Simulation summary

Compound  Symmetry  Case  Method  Remark  Result
YAG (Y3Al5O12)  Ia-3d, no. 230  Cu(Al) defect, Wyckoff 16a site with 6 O neighbours, mean distance 1.92 Å, chemical potentials set to the elemental phases  rev-vdW-DF2 with HSE06 band edges  not checked against measurements  formation energy ΔEf with the Fermi level at the center of the bandgap 7.35 eV; most stable charge state with the Fermi level at midgap -1 e
rock salt AlN with Mg on 4.17% of the cation sites and Ge on 4.17% of the cation sites  -  stress-free, one quasi-random Al44Mg2Ge2N48 cell  r2SCAN  the same calculation in r2SCAN+rVV10 missed its lab check  ΔE relative to wurtzite 364.1 meV per formula unit
ZrB2  P6/mmm  Ta migration by the vacancy mechanism, on Zr's site, paired with a vacancy of Zr  optB86b-vdW on r²SCAN geometries  the same calculation in r2SCAN missed its lab check; may not be converged with the cell's size  extrinsic diffusion activation energy (fixed vacancy concentration) 6.50 eV
Dy2O3  Ia-3  Ag on Dy's site, on the 8a site with 6 O neighbours at a mean 2.28 Å  r²SCAN with HSE06 band edges  less sure for a partly filled d or f shell; the host's gap may be too narrow  (2-/-) level relative to the valence band maximum 2.61 eV; (2-/-) level's depth below the conduction band minimum 2.84 eV
bare Cu(100) substrate  -  ordered monolayer of the alcohol C18H38O (R-OH → RO* + ½ H2, R = octadecyl), 4.51 molecules/nm², 2 per cell  rev-vdW-DF2  this kind of calculation missed its lab check; such tilts were far too large  mean polar angle of the tail axes w.r.t. the surface normal 37 °
NbAl3  I4/mmm, no. 139  D0₂₂ lattice strained normal to the (001) plane, in-plane lattice parameters held fixed  r2SCAN  -  Nb-Al bond length (most elongated bond of this type) under a tensile strain of 15% 3.122 Å
free-standing rutile (P42/mnm) GeO2(110) slab with 4 cation layers  -  2×1 supercell, 4 HF adsorbed on each surface per 36 Å² cell  one-shot HSE06 on r²SCAN+rVV10 orbitals and geometries  not checked against measurements; some molecules are loosely bound and turn easily; sensitive to the arrangement of H; the k-mesh can miss a band edge  ionisation potential averaged over the two faces 9.54 eV; χ (mean of both faces) 5.36 eV; computed bandgap (counting any surface states) 4.17 eV
the aqueous cleavage of the Si-Si bond of SiF3-SiH2F (a cluster model of silicon) by HF2⁻  -  3 further explicit waters, etchant at 1 mol/L, associative path  PBE0-D3(BJ)/SMD//B3LYP-D4  this method missed its lab check  relative Gibbs energy of the pre-reactive complex (25 °C, separated reactants as zero) 29.3 kJ/mol; ΔG at 25 °C from the separated reactants to the first transition state (Si–O bond formation with hydrogen transfer) 31.9 kJ/mol; Gibbs energy change from the separated reactants to the first intermediate (adduct) at 25 °C -6.6 kJ/mol; Gibbs energy of the second transition state relative to the separated reactants (Si-F forms, Si-O breaks and 3 H transfers, 25 °C) 22.5 kJ/mol; Gibbs free energy of the second intermediate (adduct) relative to the separated reactants at 25 °C -24.7 kJ/mol; ΔG(25 °C) for separated reactants → TS3 (H transfer accompanying Si–F formation) -0.6 kJ/mol
zircon (ZrSiO4)  -  Sb(i) defect, at the global minimum of its migration energy profile  HSE06  not checked against measurements  Ω_rel for q = +3 with EF at the valence-band maximum 24.6 Å3; relaxation volume in charge state +3 with the Fermi level at the conduction band minimum 37.8 Å3
InGaZnO4  P2/m, no. 10  nearest-neighbor F(i)–Mg(Zn) pair, cation-ordered structure, total magnetic moment 1 μB for q = 0 and 0 μB for q = -1  DD-r²SCAN + one-dimensional multiphonon theory with HSE06 coupling  the same atoms are lower as another defect; the carrier changes its orbital on the way; from an extrapolated curve; near or past the s-wave limit, so it only shows fast capture; such values missed their lab check badly, and real capture can be far faster  direct multiphonon hole capture cross-section at 300 K, charge state -1 5.5e-13 cm²
all-amorphous Al2O3-on-InGa3Zn2O8 stack  -  O atom (bonded to 1 H at 0.98 Å, 1 Ga at 1.91 Å and 1 Zn at 2.04 Å; bonded to the added H; 1.6 Å into the amorphous InGa3Zn2O8 from the interface) at Sn on Ga's site with added H (charge 0; 1.1 Å into the amorphous InGa3Zn2O8 from the interface) in a stack  HSE06 ΔSCF  atoms' shifts narrowly missed their lab check; one small model of the interface  O 1s chemical shift relative to the same atom in the absence of the defect 0.89 eV
Bi_5 on clean β-Si3N4(0001)  -  most stable cluster geometry obtained, surface reaction not included  PBEsol  the same calculation in r2SCAN+rVV10 missed its lab check; the surface is metastable, as it has a lower form  Eb/n relative to isolated adatoms (positive = attractive) 0.68 eV; E_(N−1) + E1 − EN (adsorbed clusters and isolated adatom) 0.12 eV; mean adsorption energy per atom relative to free atoms (positive = exothermic) 3.76 eV; energy to split into supported clusters of 3 and 2 atoms -0.16 eV
hydroxylated α-Al2O3(0001), with 15.3 bridging OH per nm²  -  band of the Al-O stretch of OH bonded to two Al and Hf (the higher in wavenumber of 2 such; one mode per cell) at the reacting site before the step O-H* + (O)2HfCl2* → (O)3HfCl* + HCl (earlier: HfCl4 binds at O-H and loses Cl as HCl, then the grafted group loses Cl as HCl to another O-H), 1.4 nm² cell  rev-vdW-DF2  -  average interatomic distance in the bonds that stretch 1.828 Å
polar orthorhombic (Pca21) ZrO2 with La on 6.25% of the cation sites and compensating vacancies on 1.56% of the O sites  -  clamped to the polar phase's (001) plane at 0% biaxial strain, in its own lowest orientation, one quasi-random Zr30La2O63 cell  HSE06 on r²SCAN+rVV10 geometries  not checked against measurements  offset of the highest occupied level from that of the polar Pca2_1 film, aligned at the anions 0.00 eV; CBO with respect to the polar Pca21 film, aligned at the anions 0.00 eV
α-cristobalite SiO2(101) slab with 4.9 single Si–OH groups per square nanometer of surface  -  reaction O-AlCl2* + H2 → O-AlHCl* + HCl (co-reactant's ligand exchange; following O-H* + AlCl3 → O-AlCl2* + HCl; the grafted Al is bonded to one O and one OH of the surface), A_cell = 1.63 nm²  transition-state theory on rev-vdW-DF2//r²SCAN+rVV10  r2SCAN+rVV10 missed its lab check on barriers  log10(r/s⁻¹) per free site from the gas at 1 Torr and 100 °C -20.0; log10(r/s⁻¹) per free site from the gas at 1 Torr and 200 °C -15.0; log10(r/s⁻¹) per free site from the gas at 1 Torr and 300 °C -11.8; log10(r/s⁻¹) per free site from the gas at 1 Torr and 400 °C -9.6
reaction Ru(EtCp)(dmpd)* → Ru(dmpd)* + (EtCp)* on Ru(10-15) precovered with 5.9 NH per nm²  -  1.69 nm² cell, dmpd: 2,4-dimethylpentadienyl  r²SCAN+rVV10//rev-vdW-DF2  the same calculation in rev-vdW-DF2 missed its lab check on clean surfaces' barriers; the barrier may be far too high, as the path may not begin at the reactant's lowest pose; the saddle has no imaginary mode on a rigid slab; the layer rearranges into a higher form than its reference, and a lower one may exist; the search may have missed a lower arrangement of the layer  apparent activation energy relative to the gas-phase reactant -1.97 eV